Computed values

| Compound | Space group | Method | Result |
|---|---|---|---|
| NiGaCr$_4$Se$_8$ | F$\bar{4}$3m | r2SCAN shifted to the HSE06 gap | static index of refraction (electronic only) 3.52; electronic part of the relative permittivity (ε$_{el}$) 12.4; n at 589 nm 3.35; lowest photon energy with direct absorption coefficient α$_{dir}$ ≥ 1 μm⁻¹ 0.85 eV; theoretical optical absorption onset relative to E$_g$ 0.00 eV; lowest photon energy with direct absorption coefficient α$_{dir}$ ≥ 10 μm⁻¹ 1.33 eV |
| SrPt2Sn4 | Pnma | r²SCAN | formation energy per atom -0.6 eV per atom |
| Ba$_3$Pt$_4$Bi$_4$ | Immm | r2SCAN+rVV10 | C$_{44}$ 26.7 GPa; C$_{55}$ 3.1 GPa; C$_{66}$ 23.7 GPa |
| GdMgB$_5$O$_{10}$ | P2$_1$/c | r2SCAN shifted to the HSE06 gap | static index of refraction (electronic only) 1.66; electronic part of the relative permittivity (ε$_{el}$) 2.75; n at 589 nm 1.67; long-wavelength refractive-index anisotropy 0.024; optical anisotropy Δn (589 nm) 0.024; Abbe number V$_d$ 110 |
| La2NiRh4Ge3 | P-4m2 | r²SCAN | net magnetic moment μ 0.0 μB per atom |
| TiCoZn$_2$ | P2$_1$/m | r²SCAN | cell volume per atom 13 Å³ per atom |
| V12FeSn3 | Pmmm | r²SCAN | mean V Bader volume 12.5 Å³; mean Fe Bader volume 16.5 Å³; mean Sn Bader volume 21.6 Å³ |
| Zn$_5$Ga$_4$Al$_2$ | C2/m | r²SCAN | electronic DOS at the Fermi energy 0.29 per eV per atom |